Computed values

1. InBiTe2 [R3m], (11-20) surface, 8.8 Å film: HISS computed band gap 1.30 eV
2. Al4 Ni1 Rh2 [R3̄m, no. 166], neutral interstitial nickel, supercell size: 28 atoms, reference: pure elements: r²SCAN+rVV10 ΔEf -1.13 eV
3. Co1 Fe1 Ni2 [P3̄m1, no. 164], (112̄0) facet, 3.7 Å slab: r²SCAN+rVV10 (remark: doubtful: it includes the strain energy of another functional's geometry) specific surface energy 2.72 J/m2
4. hexagonal GST147 [P3̄m1, no. 164], selenium substituting for antimony (site 1 of 2), 1 in every 16 substituted: HSE (remark: doubtful: it includes the strain energy of another functional's geometry) substitution energy 1.34 eV
5. Nb1 Rb3 S1 Se1 Te2 [Cm, no. 8]: HSE ΔEf -1.11 eV per atom
6. As4 Ga3 In1 [Amm2, no. 38]: LDA (remark: doubtful: it includes the strain energy of another functional's geometry) excess enthalpy over a mechanical mixture of P42/mnm InAs and P42/mnm GaAs 16.80 meV atom⁻¹
7. In3 Sc1 Zr3 [P6₃/m, no. 176], (0001) facet, 12.2 Å slab: HSE (remark: doubtful: it includes the strain energy of another functional's geometry) specific surface energy 1.24 J/m2
8. Mo1 S3 Se1 W1 [C2/m, no. 12], 2D sheet, thickness 1 layer: LDA (remark: doubtful) E_vac − E_CBM 4.23 eV
9. calcium wolframate [C2/c, no. 15], hafnium substituting for calcium, 1 in every 4 substituted: AM05 (remark: doubtful: it includes the strain energy of another functional's geometry) substitution energy 1.70 eV
10. Al2 As2 Ga4 N3 P1 [R3, no. 146]: GGA-PBEsol ΔEf -0.34 eV per atom
11. Ca1 La6 Te8 [I4/mmm, no. 139], neutral lanthanum vacancy defect, 30-site supercell: GGA-PBEsol (remark: doubtful) electronic DOS in a window of about ±0.4 eV centered on the Fermi energy 0.324 states/eV per atom
12. Cu1 Ga1 Zr4 [P4/mcc, no. 124]: GGA-PBEsol electronic DOS in a window of about ±0.4 eV centered on the Fermi energy 1.169 states/eV per atom, polycrystalline shear modulus in the Voigt-Reuss-Hill approximation 25.21 GPa, Hill-averaged Young's modulus 70.51 GPa, C11 159.7 GPa, C12 93.97 GPa, C13 100.7 GPa
13. Ga1 Rh5 S8 [I4̄m2, no. 119], neutral rhodium vacancy defect (6-fold site), 28-site supercell: HSE12s electronic DOS in a window of about ±0.4 eV centered on the Fermi energy 0.192 states/eV per atom
14. Al1 As2 In2 Sb1 [I4̄m2, no. 119]: GGA-PBEsol lowest ω_opt(Γ) (< 0 if imaginary) 39.60 cm^-1
15. Al2 In3 N3 P2 [Cm, no. 8]: PET-MAD-S 1.6 (machine-learned potential) elastic Debye temperature θD 428.4 K
16. Ba2 Hg1 [I4/mmm, no. 139], gold substituting for mercury, 1 in every 9 substituted: GGA-PBEsol electronic DOS in a window of about ±0.4 eV centered on the Fermi energy 0.937 states/eV per atom